- β-Si3N4(0001) surface terminated with 6.0 OH nm⁻² and 6.0 NH nm⁻², tricarbonyl(trimethylenemethane)ruthenium adsorbed on a full inhibitor layer of bis(dimethylamino)dimethylsilane (bound by SiMe2(NMe2)2 + H* → SiC4H12N* + C2H7N; 2.0 per nm²), less one molecule per cell,, 1.50 nm² cell: r2SCAN+rVV10 (remark: the slab has a lower form) nearest-neighbor distance from the molecule's Ru to surface H 2.76 Å, height of the precursor Ru atom above the topmost heavy atom of the undisturbed layer 0.7 Å, sum of the Bader net atomic charges over the adsorbed molecule 0.02 e
- a parallel bilayer of MoS2 midway between AbA BcB and AbA CaC stacking, sites lettered from the bottom, anions in capitals, doped by two symmetric gates, carriers at 300 K, atoms held fixed: rev-vdW-DF2 with spin-orbit coupling (remark: not checked against measurements) relative electronic free energy at an electron concentration of 3×10¹³ cm⁻² (AbA BcB stacking as reference) 16.14 meV per unit cell
- chromium-doped wurtzite AlN (33.3% of cation sites), stress-free, one quasi-random Al32Cr16N48 cell: HSE06 on r2SCAN+rVV10 geometries (remark: this method missed its lab check; a structure has almost no gap, so the k-mesh may be too coarse) calculated band-gap energy (counting any defect levels) 0.74 eV
- amorphous oxide of In and Ga in the atomic ratio 3:1, O atom (neighbours Ga at 1.88 Å (which has 4 O), Ga at 1.88 Å (3 O), In at 2.13 Å (6 O); 2.85 Å from the defect) at an O vacancy (charge +1; the missing O was bonded to 2 In and 1 Ga; nearest metals Ga at 1.8 Å, In at 2.1 Å, In at 2.7 Å, In at 2.9 Å and In at 3.7 Å): HSE06 on r2SCAN geometries (remark: not checked against measurements; a learned potential made the glass; this form is never the stable one in HSE06) contact hyperfine parameter for O-17 -64.7 MHz, ¹⁷O hyperfine principal value (smallest in magnitude) -52.3 MHz, principal value of A(¹⁷O) with the second-largest magnitude -52.6 MHz, ¹⁷O hyperfine tensor eigenvalue of greatest magnitude -89.3 MHz
- gas-phase dissociative electron attachment e⁻ + GeCl4(PMe3) → GeCl4⁻ + PMe3: ωB97M-V//ωB97X-D3(BJ) (remark: not checked against measurements) thermodynamic energy threshold E_thr at 0 K -1.57 eV
- amorphous organosilicate dielectric (SiCOH) averaging 0.67 methyl groups per silicon atom (simulated as Si27C18O45H54), reaction Si-O + NH3 → Si-NH2 + H-O of one molecule with one Si-O bond, at one 1.63 Å bond picked as typical, with the attacked Si bonded to 3 O and 1 C, and the leaving O to 2 Si at an angle of 148° to the bond, in the product: r2SCAN+rVV10 (remark: the glass is a bond-switching model) QTAIM charge of the attacked Si center 3.13 e, net Bader charge on the departing O -1.49 e, Bader charge of the nitrogen from the molecule -1.64 e, Bader effective charge of the H atom that undergoes transfer 0.67 e
- c-BN, C_B, charge -1, C relaxed off the site, no free-carrier scattering: HSE06 (partly with r2SCAN force constants) + T-matrix and Boltzmann transport (remark: the same calculation in r2SCAN missed its lab check on dopants that give free carriers; the defect's scattering is probably a little low) defect density required to reduce the lattice thermal conductivity by 10% at room temperature 9.2e+18 cm⁻³, defect density required to reduce the lattice thermal conductivity by 50% at room temperature 1.4e+20 cm⁻³
- α-cristobalite SiO2(101) with 4.9 single silanols per nm², reaction O-AlEt2* + H → O-AlEt(CH2CH2)* + H2 (hydrogen abstraction by a radical; following O-H* + AlEt3 → O-AlEt2* + C2H6; the grafted Al is bonded to one O and one OH of the surface), 1.63 nm² cell: r2SCAN+rVV10 (remark: not checked against measurements) transition-state energy above the adsorbed reactants 0.07 eV, TS energy relative to isolated reactants 0.03 eV, back-reaction barrier from the surface-bound products 0.48 eV, overall activation energy (maximum energy increase from any state to any later state, including desorption) 0.07 eV
- Cu(acac)2 adsorbed on Al-terminated θ-CuAl2(001) precovered with 1.1 acac per nm², 1.83 nm² cell, acac: acetylacetonate: r2SCAN+rVV10//rev-vdW-DF2 (remark: the same calculation in rev-vdW-DF2 missed its lab check on clean surfaces; it may split as it lands) binding energy to the surface (negative if bound) -4.87 eV
- the gas-phase reaction InMe2(NHiPr) → InMe2 + NHiPr: a collision-limit estimate on CCSD(T)//PBE0-D3(BJ) (remark: not checked against measurements) log10 of an upper bound on the high-pressure rate constant in s⁻¹ at 200 °C -13.2, log10 of an upper bound on the high-pressure rate constant in s⁻¹ at 300 °C -7.4, log10 of an upper bound on the high-pressure rate constant in s⁻¹ at 400 °C -3.3
- amorphous oxide of In and Ga in the atomic ratio 2:1, random atom, defect-free: r2SCAN ΔSCF (remark: not checked against measurements; a learned potential made the glass) site-averaged oxygen 1s core-electron binding energy shift (ΔCEBE) for the 3 sites bonded to 2 indium and 1 gallium atoms, relative to the oxygen mean in the defect-free film -0.31 eV, site-averaged oxygen 1s core-electron binding energy shift (ΔCEBE) for the 6 sites bonded to 2 indium and 2 gallium atoms, relative to the oxygen mean in the defect-free film 0.61 eV, mean O 1s core-level binding-energy shift over the 3 sites bonded to 4 In (relative to the O mean in the defect-free film) -0.35 eV
- neutral P atom interacting with a neutral K atom in vacuum, lowest electronic state found, relative to the separate atoms: scalar-relativistic MP2 (remark: not checked against measurements; less sure, as one determinant describes the pair poorly) interaction energy at a separation of 0.15 Å 10124.4 eV, interaction energy at a separation of 0.2 Å 5812.5 eV